Calculated properties

Within DFT-PBEsol, CSi5 in Imm2 is found to have an atomic volume of 16.3 Å³/atom.

rock-salt ZnO in Fm-3m (+2% uniaxial strain along [110]) was studied in PBEsol+D3, where its strain energy equals 2.662 meV per atom and its uniaxial stress (+ tensile, − compressive) equals 4.194 GPa.

Within PBE+D3(BJ), Sn3Au7Ag2 in P3m1, trigonal (remark: doubtful: it includes the strain energy of another functional's geometry) is found to have a heat of formation of -0.07 eV per atom.

Within PET-OMat-S (machine-learned potential), Ga2Hg3Pt3 in Pm, monoclinic is found to have an atomic volume of 20.9 Å³/atom.